{"compound": "gas-phase reaction Mg(OEt)2 + NH3 → Mg(NH2)(OEt) + EtOH", "method": "transition-state theory on ωB97M-V//PBE0-D3(BJ)", "remark": "not checked against measurements; the saddle lies below the separated products; the reactants first form a complex; the barrier from the reactants' complex may be much higher", "log10 of the pseudo-first-order rate coefficient (s⁻¹) at 200 °C under 100 Pa of the co-reactant": 2.3, "log10 of the pseudo-first-order rate coefficient (s⁻¹) at 300 °C under 100 Pa of the co-reactant": 3.4, "log10 of the pseudo-first-order rate coefficient (s⁻¹) at 400 °C under 100 Pa of the co-reactant": 4.2}
{"compound": "gas-phase reaction Ga(NEt2)3 + H2O → Ga(NEt2)2(OH) + HNEt2", "method": "transition-state theory on ωB97M(2)//PBE0-D3(BJ)", "remark": "not checked against measurements; the reactants first form a complex; the barrier from the reactants' complex may be much higher", "log10 of the pseudo-first-order rate coefficient (s⁻¹) at 200 °C under 100 Pa of the co-reactant": 4.0, "log10 of the pseudo-first-order rate coefficient (s⁻¹) at 300 °C under 100 Pa of the co-reactant": 3.6, "log10 of the pseudo-first-order rate coefficient (s⁻¹) at 400 °C under 100 Pa of the co-reactant": 3.4}
{"compound": "gas-phase reaction Ge(OiPr)4 + H2S → Ge(OiPr)3(SH) + iPrOH", "method": "transition-state theory on PBE0-D3(BJ)", "remark": "not checked against measurements; the barrier from the reactants' complex may be much higher", "log10 of the pseudo-first-order rate coefficient (s⁻¹) at 200 °C under 100 Pa of the co-reactant": -4.5, "log10 of the pseudo-first-order rate coefficient (s⁻¹) at 300 °C under 100 Pa of the co-reactant": -3.4, "log10 of the pseudo-first-order rate coefficient (s⁻¹) at 400 °C under 100 Pa of the co-reactant": -2.6}
{"compound": "the gas-phase reaction Si3H8 + H2O → SiH(SiH3)2(OH) + H2", "method": "transition-state theory on ωB97M-V//PBE0-D3(BJ)", "remark": "not checked against measurements; the barrier from the reactants' complex may be much higher", "log10 of the pseudo-first-order rate coefficient (s⁻¹) at 200 °C under 100 Pa of the co-reactant": -13.7, "log10 of the pseudo-first-order rate coefficient (s⁻¹) at 300 °C under 100 Pa of the co-reactant": -10.8, "log10 of the pseudo-first-order rate coefficient (s⁻¹) at 400 °C under 100 Pa of the co-reactant": -8.8}
{"compound": "gas-phase reaction AlMeCl2 + H2O → AlCl2(OH) + CH4", "method": "transition-state theory on CCSD(T)//PBE0-D3(BJ)", "remark": "not checked against measurements; the reactants first form a complex; the barrier from the reactants' complex may be much higher", "log10 of the pseudo-first-order rate coefficient (s⁻¹) at 200 °C under 100 Pa of the co-reactant": 2.9, "log10 of the pseudo-first-order rate coefficient (s⁻¹) at 300 °C under 100 Pa of the co-reactant": 2.8, "log10 of the pseudo-first-order rate coefficient (s⁻¹) at 400 °C under 100 Pa of the co-reactant": 2.8}
{"compound": "the gas-phase reaction TiCp2Cl2 + HF → TiCp2FCl + HCl", "method": "transition-state theory on PBE0-D3(BJ)", "remark": "not checked against measurements; the barrier from the reactants' complex may be much higher", "log10 of the pseudo-first-order rate coefficient (s⁻¹) at 200 °C under 100 Pa of the co-reactant": -2.7, "log10 of the pseudo-first-order rate coefficient (s⁻¹) at 300 °C under 100 Pa of the co-reactant": -1.8, "log10 of the pseudo-first-order rate coefficient (s⁻¹) at 400 °C under 100 Pa of the co-reactant": -1.1}
{"compound": "gas-phase reaction P(OiPr)3 + H2O → P(OH)(OiPr)2 + iPrOH", "method": "transition-state theory on ωB97M-V//PBE0-D3(BJ)", "remark": "not checked against measurements; the barrier from the reactants' complex may be much higher", "log10 of the pseudo-first-order rate coefficient (s⁻¹) at 200 °C under 100 Pa of the co-reactant": -16.4, "log10 of the pseudo-first-order rate coefficient (s⁻¹) at 300 °C under 100 Pa of the co-reactant": -13.2, "log10 of the pseudo-first-order rate coefficient (s⁻¹) at 400 °C under 100 Pa of the co-reactant": -11.0}
{"compound": "gas-phase reaction AlMeCl2 + NH3 → AlCl2(NH2) + CH4", "method": "transition-state theory on PBE0-D3(BJ)", "remark": "not checked against measurements; the barrier from the reactants' complex may be much higher", "log10 of the pseudo-first-order rate coefficient (s⁻¹) at 200 °C under 100 Pa of the co-reactant": 1.9, "log10 of the pseudo-first-order rate coefficient (s⁻¹) at 300 °C under 100 Pa of the co-reactant": 2.0, "log10 of the pseudo-first-order rate coefficient (s⁻¹) at 400 °C under 100 Pa of the co-reactant": 2.1}